Calculated properties

Formula; Space group; Functional; Enthalpy of formation [eV atom⁻¹]
Ba3Zr2S7; I4/mmm; r2SCAN+rVV10; -2.21